Calculated properties

Task: estimate the optPBE-vdW result for orthorhombic PdPt (space group Cmmm).
Answer: computed band gap 0.00 eV